Computed values

| formula | space group | functional | result |
|---|---|---|---|
| MgBeSn2P4 | I-4 | HSE06+D3 | computed electronic band gap 1.89 eV |
| In3Te2 | R-3m | r²SCAN+rVV10 | current spin polarization P (majority minus minority) 0.00 %; square root of the Fermi-surface average of v_F² 8.64 10⁵ m/s; lowest plasma frequency ω_p along any direction 3.53 eV; electron mean free path–resistivity product λρ_0 22.5 10⁻¹⁶ Ω m²; product of bulk resistivity and mean free path along the most favourable axis 19.4 10⁻¹⁶ Ω m²; ρλ along the worst axis 32.8 10⁻¹⁶ Ω m² |